Simulation summary

HSE06 + SOC run on Bi2Ge3Te6 (R-3m), electrons finished: S (600 K, doping 1e+18 cm⁻³) = 126 μV/K, S (600 K, doping 1e+19 cm⁻³) = -87 μV/K
HSE06 + SOC run on RbC8 (Fddd), free carriers (electrons) finished: S (600 K, doping 1e+21 cm⁻³) = -9 μV/K
HSE06 + SOC run on gamma-In2Se3, holes in the valence band finished: S (600 K, doping 1e+18 cm⁻³) = 659 μV/K, S (600 K, doping 1e+19 cm⁻³) = 462 μV/K, S (600 K, doping 1e+20 cm⁻³) = 270 μV/K, S (600 K, doping 1e+21 cm⁻³) = 101 μV/K
r2SCAN + SOC run on TiSe5 (Cmcm), holes (remark: The undoped crystal's own electrons and holes change the coefficient by 10 μV/K or more up to 10¹⁹ per cm³ at 300 K, up to 10¹⁹ at 600 K and up to 10²⁰ at 900 K, and the second set's often at heavier doping and lower temperature too. Those values, of which some even have their sign reversed, hang on the gap, and on giving electrons and holes the same relaxation time. r2SCAN usually makes a gap too narrow) finished: S (600 K, doping 1e+18 cm⁻³) = -5 μV/K
HSE06 + SOC run on LuN (Fm-3m), free carriers (electrons) finished: S (600 K, doping 1e+18 cm⁻³) = -512 μV/K, S (600 K, doping 1e+19 cm⁻³) = -317 μV/K, S (600 K, doping 1e+20 cm⁻³) = -139 μV/K
HSE06 + SOC run on Ca2SnO4 (Cmce), holes finished: S (600 K, doping 1e+18 cm⁻³) = 835 μV/K, S (600 K, doping 1e+19 cm⁻³) = 637 μV/K, S (600 K, doping 1e+20 cm⁻³) = 439 μV/K, S (600 K, doping 1e+21 cm⁻³) = 246 μV/K
HSE06 + SOC run on CuHg2BSe4 (I-4), holes in the valence band finished: S (600 K, doping 1e+18 cm⁻³) = 604 μV/K, S (600 K, doping 1e+19 cm⁻³) = 414 μV/K, S (600 K, doping 1e+20 cm⁻³) = 234 μV/K, S (600 K, doping 1e+21 cm⁻³) = 113 μV/K
HSE06 + SOC run on SrLa4ON4 (I4/m), holes finished: S (600 K, doping 1e+18 cm⁻³) = 717 μV/K, S (600 K, doping 1e+19 cm⁻³) = 518 μV/K, S (600 K, doping 1e+20 cm⁻³) = 322 μV/K, S (600 K, doping 1e+21 cm⁻³) = 139 μV/K
HSE06 + SOC run on LaLuO3 (R-3c), free carriers (electrons) finished: S (600 K, doping 1e+18 cm⁻³) = -558 μV/K, S (600 K, doping 1e+19 cm⁻³) = -363 μV/K, S (600 K, doping 1e+20 cm⁻³) = -199 μV/K, S (600 K, doping 1e+21 cm⁻³) = -109 μV/K
HSE06 + SOC run on orthorhombic CaBr2, free carriers (electrons) finished: S (600 K, doping 1e+18 cm⁻³) = -591 μV/K, S (600 K, doping 1e+19 cm⁻³) = -395 μV/K, S (600 K, doping 1e+20 cm⁻³) = -210 μV/K, S (600 K, doping 1e+21 cm⁻³) = -96 μV/K
r2SCAN + SOC run on ZnS (P63mc), holes in the valence band finished: S (600 K, doping 1e+18 cm⁻³) = 676 μV/K, S (600 K, doping 1e+19 cm⁻³) = 479 μV/K, S (600 K, doping 1e+21 cm⁻³) = 118 μV/K
HSE06 + SOC run on half-Heusler TiRhBi, free carriers (electrons) finished: S (600 K, doping 1e+18 cm⁻³) = -797 μV/K, S (600 K, doping 1e+19 cm⁻³) = -599 μV/K, S (600 K, doping 1e+20 cm⁻³) = -401 μV/K, S (600 K, doping 1e+21 cm⁻³) = -209 μV/K
r2SCAN + SOC run on 19H-SiC, free carriers (electrons) finished: S (600 K, doping 1e+18 cm⁻³) = -558 μV/K, S (600 K, doping 1e+19 cm⁻³) = -361 μV/K, S (600 K, doping 1e+20 cm⁻³) = -177 μV/K, S (600 K, doping 1e+21 cm⁻³) = -53 μV/K
r2SCAN + SOC run on larnite (Ca2SiO4), free carriers (electrons) finished: S (600 K, doping 1e+21 cm⁻³) = -23 μV/K
HSE06 + SOC run on Cs2Pb(NO3)2Cl2 (I41/amd), free carriers (electrons) finished: S (600 K, doping 1e+18 cm⁻³) = -552 μV/K, S (600 K, doping 1e+19 cm⁻³) = -354 μV/K, S (600 K, doping 1e+20 cm⁻³) = -154 μV/K, S (600 K, doping 1e+21 cm⁻³) = -29 μV/K
HSE06 + SOC run on TlBe2F5 (C2/c), free carriers (electrons) finished: S (600 K, doping 1e+21 cm⁻³) = -47 μV/K